compound  space group  theory  average volume per atom [A^3/atom]
LaAgSb2  P4/nmm  DFT-PBEsol  26
ordered In0.4Al0.6As0.2Sb0.8  Imm2  DFT-PBE  31